ZrTi2TaGe2 in P4mm, Hf substituting for Ti, 1 in 8
functional: DFT-r2SCAN
density of states within about 0.4 eV of the Fermi level: 0.653 states/eV per atom

tetragonal ZrGaAl2 in I4/mmm, No. 139
functional: DFT-r2SCAN
density of states within about 0.4 eV of the Fermi level: 0.304 states/eV per atom

monoclinic IrGe4 in C2/c, No. 15, point defect Ir_i (q = 0), 30 atoms per supercell
functional: DFT-r2SCAN
remark: doubtful: the cells may differ in a second way, such as a distortion that only some of them made, so their differences needn't come from the stated change
density of states within about 0.4 eV of the Fermi level: 0.217 states/eV per atom

tetragonal ordered La4Si0.5Ge2.5 in I-4, No. 82, point defect N_i (q = 0), 28 atoms per supercell
functional: DFT-HSE06
remark: doubtful: the average over energy may be far from the value at the Fermi level itself, and can even change the other way
density of states within about 0.4 eV of the Fermi level: 0.376 states/eV per atom

WV2O5N in Pc, far pair
functional: BLYP
density of states within about 0.4 eV of the Fermi level: 0.420 states/eV per atom
spin polarisation near the Fermi level: 90.71 %
net spin moment of the cell: 5.986 μB
largest spin moment on one atom: 1.380 μB

trigonal ordered Hf0.6Zr0.4S1.6Te0.4 in P-3m1, No. 164, point defect V_S (q = 0) (site 1 of 4), 45 atoms per supercell
functional: optB88-vdW
density of states within about 0.4 eV of the Fermi level: 0.319 states/eV per atom

tetragonal TaRhAl2 in P4/mmm, No. 123, point defect W_Ta, 1 of 8 replaced
functional: vdW-DF2
density of states within about 0.4 eV of the Fermi level: 0.371 states/eV per atom

FeW7B4 in Amm2, far pair
functional: DFT-PBEsol
density of states within about 0.4 eV of the Fermi level: 0.590 states/eV per atom
spin polarisation near the Fermi level: -8.40 %
net spin moment of the cell: 2.468 μB
largest spin moment on one atom: 1.127 μB

Sc4InSe6 in P21/m, Zn substituting for In, 1 in 4
functional: DFT-PBEsol
density of states within about 0.4 eV of the Fermi level: 0.338 states/eV per atom

monoclinic CaNi5Al7 in C2, No. 5, point defect Si_Al (next to 6 Al and 4 Ni), 1 of 14 replaced
functional: DFT-PBEsol
density of states within about 0.4 eV of the Fermi level: 0.463 states/eV per atom

Mn2PtNi9 in Cmmm, neutral Pt-on-Ni antisite (site 4 of 4), 24-atom cell
functional: DFT (LDA)
density of states within about 0.4 eV of the Fermi level: 1.446 states/eV per atom
spin polarisation near the Fermi level: -5.85 %
net spin moment of the cell: 21.17 μB
largest spin moment on one atom: 3.140 μB

tetragonal Sc2FeRh5B2 in P4/mbm, No. 127, point defect Cu_Rh (14-fold site), 1 of 20 replaced
functional: DFT-r2SCAN
density of states within about 0.4 eV of the Fermi level: 0.370 states/eV per atom
spin polarisation near the Fermi level: -21.24 %
net spin moment of the cell: 17.09 μB
largest spin moment on one atom: 3.392 μB

hexagonal Mg14YMn in P-6m2, No. 187, point defect Pb_Mg (next to 12 Mg), 1 of 42 replaced
functional: DFT-PBEsol
density of states within about 0.4 eV of the Fermi level: 0.575 states/eV per atom
spin polarisation near the Fermi level: -16.75 %
net spin moment of the cell: 12.59 μB
largest spin moment on one atom: 4.003 μB

monoclinic CaPdSi in P21/c, No. 14, point defect In_Pd, 1 of 8 replaced
functional: DFT-HSE06
density of states within about 0.4 eV of the Fermi level: 0.284 states/eV per atom

L12 Fe3Ga in Pm-3m, No. 221, point defect Ge_Ga, 1 of 8 replaced
functional: DFT-r2SCAN
density of states within about 0.4 eV of the Fermi level: 0.434 states/eV per atom
spin polarisation near the Fermi level: -33.45 %
net spin moment of the cell: 57.87 μB
largest spin moment on one atom: 2.588 μB

triclinic Hf2ScNb5C8 in P1, No. 1, near configuration
functional: HSE03
density of states within about 0.4 eV of the Fermi level: 0.250 states/eV per atom

cubic CuZnBi in F-43m, No. 216
functional: WC
density of states within about 0.4 eV of the Fermi level: 0.328 states/eV per atom

CoPtO4 in I41md, Fe substituting for Co, 1 in 4
functional: HISS
density of states within about 0.4 eV of the Fermi level: 0.051 states/eV per atom
spin polarisation near the Fermi level: -93.82 %
net spin moment of the cell: 5 μB
largest spin moment on one atom: 1.766 μB

triclinic Zr3Pd4Sb4 in P1, No. 1, point defect Zr_i (q = 0), 33 atoms per supercell
functional: DFT-HSE06
density of states within about 0.4 eV of the Fermi level: 0.337 states/eV per atom

orthorhombic Pd3B in Pnma, No. 62, point defect Ag_Pd (14-fold site), doped with 4.17% silver
functional: DFT-PBEsol
density of states within about 0.4 eV of the Fermi level: 0.378 states/eV per atom

trigonal MoRu2 in P3m1, No. 156
functional: DFT-r2SCAN
density of states within about 0.4 eV of the Fermi level: 0.881 states/eV per atom

tetragonal TaMo23Ir8 in I-4m2, No. 119
functional: DFT-PBEsol
density of states within about 0.4 eV of the Fermi level: 1.051 states/eV per atom

triclinic TaMoS3Se in P1, No. 1
functional: vdW-DF3-opt1
density of states within about 0.4 eV of the Fermi level: 0.530 states/eV per atom

orthorhombic Ti3MoCo2Si3 in Amm2, No. 38, point defect Mn_Ti (site 2 of 2), 1 of 12 replaced
functional: DFT-r2SCAN
density of states within about 0.4 eV of the Fermi level: 0.554 states/eV per atom
spin polarisation near the Fermi level: 5.67 %
largest spin moment on one atom: 3.371 μB